B19 PdTi(100) slab, 13.6 Å slab; HSE12s (remark: doubtful: it includes the strain energy of another functional's geometry); surface energy 1.84 J m⁻²
Ti2Nb3N5 [C2/m], (010) surface, 6.5 Å film; r2SCAN meta-GGA (remark: doubtful: the cell's symmetry or starting geometry may have kept it from a lower structure); surface energy 1.51 J m⁻²
ordered Mg0.8Zn0.2Y(101) slab [P4/mmm], 10.8 Å slab; r2SCAN meta-GGA; surface energy 1.12 J m⁻²
InPtSr(010) slab [Pnma], 9.1 Å slab; HSE06 hybrid DFT (remark: doubtful: it includes the strain energy of another functional's geometry); surface energy 0.80 J m⁻²
PtRhScY(110) slab [P4mm], 7.0 Å slab; GGA-PBEsol; surface energy 1.38 J m⁻²
Sn2Ni3Sb(110) slab [Cmcm], 5.9 Å slab; HSE06 hybrid DFT (remark: doubtful: it includes the strain energy of another functional's geometry); surface energy 1.23 J m⁻²
Ti5Sb [Cmmm], (100) surface, 12.0 Å film; DFT-LDA (remark: doubtful: it includes the strain energy of another functional's geometry); surface energy 1.86 J m⁻²
Mg2CaS3(010) slab [Immm], 13.5 Å slab; DFT-LDA (remark: doubtful: it includes the strain energy of another functional's geometry); surface energy 0.53 J m⁻²
RhGdSi(110) slab [Pnma], 3.7 Å slab; HSE06 hybrid DFT (remark: doubtful: it includes the strain energy of another functional's geometry); surface energy 1.66 J m⁻²
ZrSc2N3(001) slab [Immm], 9.5 Å slab; HSE12s (remark: doubtful: it includes the strain energy of another functional's geometry); surface energy 2.88 J m⁻²
ScAuIn [P63/mmc], (11-20) surface, 9.5 Å film; r2SCAN meta-GGA; surface energy 1.16 J m⁻²
Cu2YMg4(10-11) slab [R-3m], 12.2 Å slab; OFR2 (remark: doubtful: it includes the strain energy of another functional's geometry); surface energy 1.01 J m⁻²
BiLi2RbCl6(11-20) slab [R-3], 9.9 Å slab; DFT-LDA (remark: doubtful: it includes the strain energy of another functional's geometry); surface energy 0.24 J m⁻²
chromium tetraphosphide(001) slab [C2/c], 7.9 Å slab; PET-OMat-S (machine-learned potential); surface energy 0.75 J m⁻²
MgF2 [Pbcn], (010) surface, 11.1 Å film; HSE06 hybrid DFT; surface energy 0.75 J m⁻²
AgBaP(11-20) slab [P63/mmc], 8.9 Å slab; r2SCAN meta-GGA; surface energy 0.80 J m⁻²